Calculated properties

formula  space group  system  functional  remark  result
ZrCu2Al  P63/mmc  -  PBEsol  without LO-TO splitting  highest phonon wavenumber at q = 0 (without LO–TO splitting) 329 1/cm
BaRhGa  P4/nmm, #129  -  HSE06  -  density of states within about 0.2 eV of the Fermi energy 0.227 states/eV per atom; arithmetic mean of the Voigt and Reuss shear moduli 17.99 GPa; Young's modulus (Voigt–Reuss–Hill average) 42.51 GPa; c11 92.71 GPa; c12 30.65 GPa; c13 8.59 GPa
LaW2Si2C  P4/mmm, #123  -  HSE06  -  ΔH_f -0.43 eV atom⁻¹
PtIn6  P4/mmm, #123  -  r2SCAN  doubtful  density of states within about 0.2 eV of the Fermi energy 0.447 states/eV per atom
HfV3S6  R-3, #148  -  LDA  doubtful: it includes the strain energy of another functional's geometry  ΔH_f -1.07 eV atom⁻¹
Nb3Pd  Cmmm, #65  -  TPSS  doubtful  density of states within about 0.2 eV of the Fermi energy 0.865 states/eV per atom
ZrIn2Zn  I4/mmm, #139  -  TPSS  -  volume per atom 20.4 Å3/atom
1T-TaS2  -  -  LDA  -  lowest optical phonon frequency at Γ (imaginary shown as negative) 232.3 1/cm
In3Al3As3N2Sb  Cm, #8  -  r2SCAN  -  volume per atom 21.3 Å3/atom
WCo2Cu  I4/mmm, #139  lattice parameters set to WRh2Cu values  PBEsol+SOC  -  density of states within about 0.2 eV of the Fermi energy 0.731 states/eV per atom; largest local spin magnetic moment μ_spin 0.000 μB
Mg4Zn2S4TeSe  Cm  -  r²SCAN+D4  doubtful: it includes the strain energy of another functional's geometry  mixing energy relative to Mg2ZnS2Se and Mg2ZnS2Te in the Cmc21 structure 4.622 meV per atom
Cs2TiBr5I  I4mm  -  r2SCAN  -  volume per atom 36.9 Å3/atom